First-principles data

The (10-11) surface of rhombohedral Fe<sub>15</sub>Ni<sub>17</sub> [R-3m] was studied in GGA-PBEsol, where its surface energy γ equals 2.7 J/m^2.
The (130) surface of NiFe2O4 [Imma] was studied in r²SCAN (remark: may be polar), where its surface energy γ equals 1.4 J/m^2.
Within r²SCAN, the (100) surface of MgSnN2 [Pna21] is found to have a surface energy γ of 1.8 J/m^2.
The (112) surface of TlAgHg2Si2O2F12 [P1] was studied in r²SCAN (remark: may be polar), where its surface energy γ equals 0.5 J/m^2.
The (10-1) surface of monoclinic Mn<sub>11</sub>W<sub>3</sub>N<sub>14</sub> [C2] was studied in r²SCAN, where its surface energy γ equals 1.8 J/m^2.
The (101) surface of orthorhombic Li<sub>2</sub>Pt<sub>5</sub>Al [Immm] was studied in r²SCAN, where its surface energy γ equals 1.5 J/m^2.
The (101) surface of orthorhombic CuZnGaSe<sub>2</sub>S [C222] was studied in r²SCAN, where its surface energy γ equals 0.5 J/m^2.
The (010) surface of orthorhombic InSn<sub>2</sub>Sb [Pmmn] was studied in r2SCAN+rVV10, where its surface energy γ equals 0.7 J/m^2.
Within r2SCAN+rVV10, the (100) surface of Mg4Te3S [Pmm2] is found to have a surface energy γ of 0.5 J/m^2.
Within GGA-PBEsol, the (01-18) surface of rhombohedral ZrTa<sub>2</sub>N<sub>2</sub> [R-3m] is found to have a surface energy γ of 2.3 J/m^2.
Within r²SCAN, the (100) surface of cubic ZnV<sub>4</sub>S<sub>8</sub> [F-43m] is found to have a surface energy γ of 0.4 J/m^2.
The (111) surface of orthorhombic Sc<sub>2</sub>NiCu [Amm2] (spin-unpolarized) was studied in r²SCAN, where its surface energy γ equals 1.4 J/m^2.